| Formula | Space group | Case | Functional | Remark | Result | measured |
|---|---|---|---|---|---|---|
| baddeleyite (ZrO2) | - | V(O)–Mg(Zr) complex, lowest-energy configuration for each charge state | r2SCAN meta-GGA | its two charges lie on unlike sites or axes; one charge would lose its carrier to a band; not checked against measurements | trap level Et − Ev (1−/2−) 4.16 eV; pressure coefficient of ε(-1/-2) − EV 3 meV/GPa; pressure coefficient of EC − ε(-1/-2) -3 meV/GPa | - |
| F_S defect in a free-standing 1T-SnS2 monolayer | - | - | dielectric-dependent range-separated hybrid r²SCAN | depends on the cell's size; such values missed their lab check | trap level Et − Ev (1+/0) 2.58 eV; trap depth Ec − Et (1+/0) 1.01 eV; CTL (+1/0) w.r.t. vacuum -5.45 eV | - |
| 4H-SiC | P63mc | Zr on C's site, on the 2a site with 4 Si neighbours at a mean 1.89 Å | HSE06 hybrid DFT | less sure for a partly filled d or f shell; a charge may not be stable; the host's gap may be too narrow | trap level Et − Ev (4+/3+) 0.20 eV; trap depth Ec − Et (4+/3+) 2.94 eV | - |
| 2H-MoTe2 | - | point defect Sb(Mo) | G0W0@r²SCAN + r²SCAN+rVV10 relaxation energies | a charge may not be stable; not converged with the cell's size; not checked against measurements | trap level Et − Ev (0/1−) 0.41 eV; trap level Et − Ev (1−/2−) 1.01 eV | - |
| a vacancy of S in free-standing monolayer WS2 (2H) under 2% biaxial compression | - | - | dielectric-dependent range-separated hybrid r²SCAN | such values missed their lab check | trap level Et − Ev (0/1−) 2.36 eV; trap depth Ec − Et (0/1−) 0.76 eV; CTL (0/-1) w.r.t. vacuum -4.00 eV | - |
| HfZrO4 | Pc | H(i)–Ti(Hf) complex, ordered alloy, lowest-energy configuration for each charge state | DD-r²SCAN | not checked against measurements | trap level Et − Ev (0/2−) 4.64 eV; pressure coefficient of ε(0/-2) − EV 10 meV/GPa; pressure coefficient of EC − ε(0/-2) 3 meV/GPa | - |
| 2H-WSe2 | P6_3/mmc | point defect Ag(i) | r²SCAN+rVV10 with HSE06 band edges | a lower state may be missing; less sure for a partly filled d or f shell; may be too deep; only probably shallow | trap level Et − Ev (1+/0) 1.43 eV; trap depth Ec − Et (1+/0) 0.07 eV | - |
| ferroelectric orthorhombic HfO2 | - | point defect Be(Hf) | r²SCAN with HSE06 band edges | the host's gap may be too narrow; the carriers probably lie mostly on the host's atoms | trap level Et − Ev (0/2−) 1.42 eV; trap depth Ec − Et (0/2−) 4.66 eV | - |
| Bi adatom on free-standing monolayer InSe | - | - | dielectric-dependent range-separated hybrid r²SCAN | such values missed their lab check | trap level Et − Ev (1+/0) 1.65 eV; trap depth Ec − Et (1+/0) 1.53 eV; CTL (+1/0) w.r.t. vacuum -5.30 eV | - |
| Co atom occupying the N lattice site of a freestanding h-BN single layer | - | - | dielectric-dependent range-separated hybrid r²SCAN | such values missed their lab check | trap level Et − Ev (1+/0) 2.64 eV; CTL (+1/0) w.r.t. vacuum -5.21 eV; trap level Et − Ev (0/1−) 6.05 eV; CTL (0/-1) w.r.t. vacuum -1.79 eV | - |
| rutile SnO2 | - | V(O)–Ga(Sn) complex, lowest-energy configuration for each charge state | DD-r²SCAN | its two charges lie on unlike sites or axes; not checked against measurements | trap level Et − Ev (2+/1+) 0.72 eV; pressure coefficient of ε(+2/+1) − EV -11 meV/GPa; pressure coefficient of EC − ε(+2/+1) 64 meV/GPa | - |
| molybdenite (MoS2) | P6_3/mmc | point defect Cr(i) | DD-RSH-CAM | a lower state may be missing; less sure for a partly filled d or f shell; this method missed its lab check | trap level Et − Ev (2+/1+) 0.50 eV; trap depth Ec − Et (2+/1+) 0.97 eV | - |
| wurtzite CdS | P63mc | interstitial C | G0W0@r²SCAN + r²SCAN+rVV10 relaxation energies | a lower state may be missing; a charge may not be stable; an unsure finite-size correction; not converged with the cell's size; not checked against measurements | trap level Et − Ev (4+/3+) 0.46 eV | - |
| zinc blende GeSi | - | point defect Co(Ge) | HSE06 hybrid DFT | less sure for a partly filled d or f shell; this method missed its lab check | trap level Et − Ev (0/1−) 0.58 eV; trap depth Ec − Et (0/1−) 0.51 eV | - |
| diamond cubic Si | Fd-3m | In(Si)–Al(Si) complex, lowest-energy configuration for each charge state | DD-r²SCAN | the pair may not be bound | trap level Et − Ev (1−/2−) 1.12 eV; pressure coefficient of ε(-1/-2) − EV -2 meV/GPa; pressure coefficient of EC − ε(-1/-2) -15 meV/GPa | - |
| N on S's site in free-standing monolayer MoSSe (Janus 2H) | - | - | dielectric-dependent range-separated hybrid r²SCAN | such values missed their lab check | trap level Et − Ev (1+/0) 0.35 eV; trap depth Ec − Et (1+/0) 2.25 eV; CTL (+1/0) w.r.t. vacuum -5.99 eV; trap level Et − Ev (0/1−) 1.36 eV; trap depth Ec − Et (0/1−) 1.23 eV; CTL (0/-1) w.r.t. vacuum -4.97 eV | - |
| single Rh impurity in hydrogenated a-SiC with 42% H | - | ensemble mean over amorphous models, lowest-energy site in each | DD-PBE0 on r²SCAN geometries | not checked against measurements; the glass is a bond-switching model; charge or spin leaves the guest in some cells | trap level Et − Ev (1+/0) 1.70 eV; trap level Et − Ev (0/1−) 2.03 eV | - |
| extra In atom in FSG dielectric (SiOF) (7% F) | - | ensemble mean over amorphous models, lowest-energy site in each | PBEsol on r²SCAN geometries | not checked against measurements; the glass is a bond-switching model; inside a band | trap level Et − Ev (3+/1+) -0.46 eV | - |
| wurtzite ZnO | P63mc | Si on O's site | r²SCAN with HSE06 band edges + a hydrogenic model with r²SCAN's band mass | the host's gap may be too narrow | trap level Et − Ev (2+/1+) 2.41 eV; trap depth Ec − Et (2+/1+) 0.13 eV; trap level Et − Ev (1+/0) 2.51 eV; trap depth Ec − Et (1+/0) 0.03 eV | - |
| GeSi3 | P-4m2 | point defect S(Ge), ordered alloy | G0W0@r²SCAN + r²SCAN relaxation energies | not converged with the cell's size; not checked against measurements | trap level Et − Ev (2+/1+) 0.41 eV | - |
| alpha-Al2O3 | R-3c | interstitial Ni | r²SCAN with HSE06 band edges | a lower state may be missing; less sure for a partly filled d or f shell; the host's gap may be too narrow | trap level Et − Ev (2+/1+) 4.65 eV; trap depth Ec − Et (2+/1+) 3.46 eV; trap level Et − Ev (1+/0) 5.81 eV; trap depth Ec − Et (1+/0) 2.30 eV; trap level Et − Ev (0/2−) 7.45 eV; trap depth Ec − Et (0/2−) 0.66 eV | - |
| monoclinic Ga2O3 | - | point defect P(O), Wyckoff position 4i, 3-fold coordinated by Ga, average bond length 1.87 Å | r²SCAN with HSE06 band edges | an unsure finite-size correction; the host's gap may be too narrow; this method missed its lab check | trap level Et − Ev (5+/1+) 1.91 eV; trap depth Ec − Et (5+/1+) 2.29 eV | - |
| zinc blende CdTe | F-43m | point defect Cu(Cd) | r²SCAN+rVV10 with HSE06 band edges + a polaron self-interaction correction | spin-orbit coupling matters here, and is left out; less sure for a partly filled d or f shell; may be too deep; this method missed its lab check | trap level Et − Ev (0/1−) 0.52 eV; trap depth Ec − Et (0/1−) 1.06 eV | CdTe (F-43m): defect level above the valence band = 0.15 eV (for Cu, acceptor, photoluminescence), defect level above the valence band = 146 meV, or 0.146 eV (for Cu, acceptor) |
| wurtzite GaN | P6_3mc | V(N)–In(Ga) complex, total spin moment of 0 μB in the +1 charge state and 1 μB in the 0 charge state | HSE06 hybrid DFT | - | trap level Et − Ev (1+/0) 3.05 eV; trap depth Ec − Et (1+/0) 0.16 eV | - |
| low quartz (SiO2) | - | point defect Na(i), N↑ − N↓ equivalent to 1 μB at q = 0 and 0 μB at q = -1, higher-lying local minimum at q = 0 | DD-r²SCAN | one charge is never the lowest (negative U) | trap level Et − Ev (0/1−) 7.41 eV; trap depth Ec − Et (0/1−) 3.17 eV | - |
| a vacancy of Ge in free-standing monolayer GeSe (puckered) | - | - | dielectric-dependent range-separated hybrid r²SCAN | an unsure charge correction; such values missed their lab check | trap level Et − Ev (0/2−) 1.46 eV; trap depth Ec − Et (0/2−) 1.19 eV; CTL (0/-2) w.r.t. vacuum -4.05 eV | - |
| substitutional N at the O site in a-InGaZnO with In:Ga:Zn = 2:1:3 | - | former O site (originally 3 × In at 2.10/2.10/2.26 Å, 1 × Zn at 2.17 Å) | HSE06 hybrid DFT | a learned potential made the glass; not checked against measurements, and a related check on crystals missed; one site in one model | trap level Et − Ev (1+/1−) 1.76 eV | - |
| CuAu-ordered GaAlAs2 | - | point defect Ta(Al), ordered alloy | r²SCAN with HSE06 band edges | spin-orbit coupling matters here, and is left out; less sure for a partly filled d or f shell | trap level Et − Ev (2+/1+) 0.35 eV; trap depth Ec − Et (2+/1+) 1.50 eV; trap level Et − Ev (1+/0) 0.84 eV; trap depth Ec − Et (1+/0) 1.01 eV | - |
| beta-Si3N4 | - | point defect Al(i) | r²SCAN with HSE06 band edges | a lower state may be missing; a charge may not be stable; the host's gap may be too narrow | trap level Et − Ev (2+/1+) 1.69 eV; trap depth Ec − Et (2+/1+) 4.08 eV | - |
| cubic diamond (C) | - | point defect Y(C), lowest-energy configuration for each charge state | DD-r²SCAN | - | trap level Et − Ev (0/1−) 2.51 eV; pressure coefficient of ε(0/-1) − EV 2 meV/GPa; pressure coefficient of EC − ε(0/-1) 3 meV/GPa | - |
| Y3Al5O12 garnet | - | point defect W(Y) | HSE06 hybrid DFT | spin-orbit coupling matters here, and is left out; less sure for a partly filled d or f shell; the carriers may be the host's own; a charge may not be stable; the host's gap may be too narrow | trap level Et − Ev (0/1−) 5.94 eV; trap depth Ec − Et (0/1−) 0.35 eV | - |
| InAl7N8 | Cm | point defect Fe(In), ordered alloy | r²SCAN with HSE06 band edges | less sure for a partly filled d or f shell; the host's gap may be too narrow; this method missed its lab check | trap level Et − Ev (2+/1+) 0.36 eV; trap depth Ec − Et (2+/1+) 4.17 eV; trap level Et − Ev (1+/0) 0.89 eV; trap depth Ec − Et (1+/0) 3.64 eV; trap level Et − Ev (0/1−) 3.69 eV; trap depth Ec − Et (0/1−) 0.84 eV | - |